First-principles data

Crystal, Symmetry, expt., Functional, Elastic constant C44 [GPa], Poisson's ratio (Hill average), Longitudinal speed of sound in a polycrystal [km/s], Transverse speed of sound in a polycrystal [km/s], Elastic Debye temperature [K]
FeNiTe2, P-3m1, -, PET-OMat-S (machine-learned potential), 39.28, 0.333, 4.521, 2.261, 289.3
ferroelectric LiTaO3, R3c, "C44 = 94 GPa (single crystal, 298 K, constant field), Poisson's ratio = 0.207 (trigonal, 298 K, Hill average of single-crystal elastic constants), longitudinal speed of sound = 6.2 km/s (single crystal), transverse speed of sound = 3.514 km/s (trigonal, 298 K, Hill average of single-crystal elastic constants), Debye temperature = 452 K (single crystal, diffraction)", CHGNet 0.3.0 (machine-learned potential), 67.22, 0.248, 5.177, 2.996, 446.1